Simulation summary

| formula | space group | system | method | average electron effective mass [m_0] |
|---|---|---|---|---|
| InAlO3 | R3c | - | SCAN | 0.31 |
| BaCu2TiS4 | I222 | under 3 GPa | HSE06 | 0.85 |
| GaAlAs2 | P-4m2 | +3.6% shear strain between [100] and [001] | PBEsol | 0.07 |
| ZnYGaSe2Te2 | C2 | - | LDA | 0.55 |